Computed values

When a sheet of MgWO4 (C2/c) (1 layer) is calculated with HSE06+D3, the mean nearest-neighbour (NN) spacing is 1.847 Å, the height difference Δz between the highest and lowest atoms is 4.391 Å, the a is 4.826 Å and the unit cell dimension b is 4.886 Å.